Calculated properties

La$_4$O$_4$Se$_3$ in Amm2, orthorhombic
functional: r²SCAN
remark: signs depend on the cell's orientation
electronic contribution to the Pockels coefficient r$_{51}$: 3.45 pm/V
electronic contribution to the Pockels coefficient r$_{13}$: 1.56 pm/V
electronic contribution to the Pockels coefficient r$_{33}$: 0.37 pm/V
electronic contribution to the Pockels coefficient r$_{23}$: -0.07 pm/V
electronic contribution to the Pockels coefficient r$_{42}$: -0.07 pm/V

CdAg$_2$SiTeS$_3$ in Cm, monoclinic
functional: r²SCAN
remark: signs depend on the cell's orientation
electronic contribution to the Pockels coefficient r$_{51}$: -2.03 pm/V
electronic contribution to the Pockels coefficient r$_{13}$: -2.01 pm/V
electronic contribution to the Pockels coefficient r$_{42}$: -0.27 pm/V
electronic contribution to the Pockels coefficient r$_{53}$: -1.19 pm/V
electronic contribution to the Pockels coefficient r$_{11}$: -0.68 pm/V
electronic contribution to the Pockels coefficient r$_{31}$: -1.17 pm/V

In$_2$Ca$_2$O$_5$ in Ima2, orthorhombic
functional: r²SCAN
remark: signs depend on the cell's orientation
electronic contribution to the Pockels coefficient r$_{33}$: -0.37 pm/V
electronic contribution to the Pockels coefficient r$_{51}$: 0.56 pm/V
electronic contribution to the Pockels coefficient r$_{13}$: 0.55 pm/V
electronic contribution to the Pockels coefficient r$_{42}$: 0.07 pm/V
electronic contribution to the Pockels coefficient r$_{23}$: 0.07 pm/V

Nb$_2$Ca$_2$O$_7$ in Cmc2$_1$, orthorhombic
functional: r²SCAN
remark: signs depend on the cell's orientation
electronic contribution to the Pockels coefficient r$_{33}$: -1.47 pm/V
electronic contribution to the Pockels coefficient r$_{51}$: -0.95 pm/V
electronic contribution to the Pockels coefficient r$_{13}$: -0.90 pm/V
electronic contribution to the Pockels coefficient r$_{23}$: -0.25 pm/V
electronic contribution to the Pockels coefficient r$_{42}$: -0.24 pm/V

Zn3Ga2Se6 in R3
functional: r²SCAN
remark: signs depend on the cell's orientation
electronic contribution to the Pockels coefficient r$_{33}$: -3.60 pm/V
electronic contribution to the Pockels coefficient r$_{51}$: 1.06 pm/V
electronic contribution to the Pockels coefficient r$_{13}$: 1.10 pm/V
electronic contribution to the Pockels coefficient r$_{11}$: -0.50 pm/V
electronic contribution to the Pockels coefficient r$_{41}$: 0.00 pm/V
electronic contribution to the Pockels coefficient r$_{22}$: -0.01 pm/V

HgIn2Se4 in I-4
functional: r2SCAN and r2SCAN+rVV10
remark: signs depend on the cell's orientation
electronic contribution to the Pockels coefficient r$_{41}$: -4.31 pm/V
electronic contribution to the Pockels coefficient r$_{63}$: -4.20 pm/V
electronic contribution to the Pockels coefficient r$_{51}$: 0.59 pm/V
electronic contribution to the Pockels coefficient r$_{13}$: 0.58 pm/V

Sr2ZnSnO5 in Cmc21
functional: r²SCAN
remark: signs depend on the cell's orientation
electronic contribution to the Pockels coefficient r$_{23}$: -0.18 pm/V
electronic contribution to the Pockels coefficient r$_{33}$: 0.05 pm/V
electronic contribution to the Pockels coefficient r$_{13}$: 0.14 pm/V
electronic contribution to the Pockels coefficient r$_{42}$: -0.20 pm/V
electronic contribution to the Pockels coefficient r$_{51}$: 0.15 pm/V

chalcopyrite ZnGeP$_2$ in I-42d, tetragonal
functional: r²SCAN
remark: signs depend on the cell's orientation
electronic contribution to the Pockels coefficient r$_{63}$: -3.02 pm/V
electronic contribution to the Pockels coefficient r$_{41}$: -2.95 pm/V

Hg$_2$GeSiP$_4$ in I-4, tetragonal
functional: r²SCAN
remark: signs depend on the cell's orientation
electronic contribution to the Pockels coefficient r$_{63}$: -4.30 pm/V
electronic contribution to the Pockels coefficient r$_{41}$: -4.40 pm/V
electronic contribution to the Pockels coefficient r$_{51}$: 0.47 pm/V
electronic contribution to the Pockels coefficient r$_{13}$: 0.45 pm/V

TlAgTeO3 in Iba2
functional: r2SCAN and r2SCAN+rVV10
remark: signs depend on the cell's orientation
electronic contribution to the Pockels coefficient r$_{13}$: -1.13 pm/V
electronic contribution to the Pockels coefficient r$_{23}$: -0.28 pm/V
electronic contribution to the Pockels coefficient r$_{42}$: -0.27 pm/V
electronic contribution to the Pockels coefficient r$_{51}$: -1.08 pm/V
electronic contribution to the Pockels coefficient r$_{33}$: 0.57 pm/V

Be$_2$K$_2$Si$_6$O$_{15}$ in Cmc2$_1$, orthorhombic
functional: r²SCAN
remark: signs depend on the cell's orientation
electronic contribution to the Pockels coefficient r$_{23}$: -0.09 pm/V
electronic contribution to the Pockels coefficient r$_{51}$: 0.01 pm/V
electronic contribution to the Pockels coefficient r$_{13}$: 0.01 pm/V
electronic contribution to the Pockels coefficient r$_{42}$: -0.09 pm/V
electronic contribution to the Pockels coefficient r$_{33}$: -0.01 pm/V

BeZnS$_2$ in R3m, rhombohedral
functional: r²SCAN
remark: signs depend on the cell's orientation
electronic contribution to the Pockels coefficient r$_{33}$: -1.09 pm/V
electronic contribution to the Pockels coefficient r$_{22}$: 0.58 pm/V
electronic contribution to the Pockels coefficient r$_{51}$: 0.34 pm/V
electronic contribution to the Pockels coefficient r$_{13}$: 0.35 pm/V